DFT-r2SCAN run on CuPtBaSb2 (space group P4/nmm, No. 129) finished: volume-normalised absorption cross-section of a small spherical particle in water over 400–700 nm = 17 μm²/μm³, volume-normalised absorption cross-section of a small spherical particle in water over 700–1350 nm = 9.4 μm²/μm³